gas-phase dissociative electron attachment e⁻ + SiPhF3 → SiPhF2⁻ + F
functional: ωB97M-V//ωB97X-D3(BJ)
remark: not checked against measurements
thermochemical threshold energy at 0 K: 5.03 eV

polar dissociation of an isolated CrO2I2 molecule to CrOI2⁺ and O⁻ by electron impact
functional: PBE0-D3(BJ)//ωB97X-D3(BJ)
remark: not checked against measurements; the double hybrid and the other functionals disagree; a ground state's spin is unsure
thermochemical threshold energy at 0 K: 11.82 eV

dissociative electron ionisation of an isolated Ge(OH)2 molecule into Ge(OH)⁺, neutral OH and 2 outgoing electrons
functional: B2GP-PLYP-D3(BJ)//ωB97X-D3(BJ)
remark: not checked against measurements
thermochemical threshold energy at 0 K: 11.35 eV

the gas-phase dissociative electron attachment e⁻ + Mo(C6H6)(CO)3 → Mo(C6H6)(CO)2⁻ + CO
functional: PBE0-D3(BJ)//ωB97X-D3(BJ)
remark: not checked against measurements
thermochemical threshold energy at 0 K: 1.13 eV

the gas-phase ion-pair formation e⁻ + TaCl2 → TaCl⁺ + Cl⁻ + e⁻
functional: PBE0-D3(BJ)//ωB97X-D3(BJ)
remark: not checked against measurements; a ground state's spin is unsure
thermochemical threshold energy at 0 K: 9.02 eV

polar dissociation of an isolated WOI molecule to WI⁺ and O⁻ by electron impact
functional: ωB97M-V//ωB97X-D3(BJ)
remark: not checked against measurements
thermochemical threshold energy at 0 K: 13.55 eV

gas-phase electron-impact dissociative ionization SiH2Br + e⁻ → Br⁺ + SiH2 + 2e⁻
functional: PBE0-D3(BJ)//ωB97X-D3(BJ)
remark: not checked against measurements
thermochemical threshold energy at 0 K: 14.98 eV

gas-phase dissociative ionization e⁻ + HfCp2F2 → HfCp2F⁺ + F + 2 e⁻
functional: r2SCAN-D4//ωB97X-D3(BJ)
remark: not checked against measurements
thermochemical threshold energy at 0 K: 12.17 eV

the gas-phase ion-pair formation e⁻ + Rh(hfac)(cod) → Rh(hfac)⁻ + cod⁺ + e⁻, cod: 1,5-cyclooctadiene, hfac: hexafluoroacetylacetonato
functional: PBE0-D3(BJ)//ωB97X-D3(BJ)
remark: not checked against measurements; the double hybrid and the other functionals disagree
thermochemical threshold energy at 0 K: 10.45 eV

gas-phase dissociative ionization e⁻ + MeSO3H → CH2SO2OH + H⁺ + 2 e⁻, parent molecule: methanesulfonic acid
functional: PBE0-D3(BJ)//ωB97X-D3(BJ)
remark: not checked against measurements
thermochemical threshold energy at 0 K: 17.94 eV

gas-phase dissociative electron attachment e⁻ + BCl(NEt2) → BCl + NEt2⁻
functional: r2SCAN-D4//ωB97X-D3(BJ)
remark: not checked against measurements
thermochemical threshold energy at 0 K: 3.21 eV

ion-pair production in the gas phase (e + ZrO(OH) → ZrO⁺ + OH⁻ + e)
functional: ωB97M-V//ωB97X-D3(BJ)
remark: not checked against measurements
thermochemical threshold energy at 0 K: 10.08 eV